Calculated properties

Calculations on Fe3Ni6S4Se4 in R3m, no. 160 with PBE yield a G of 57 GPa and a Young modulus of 146 GPa.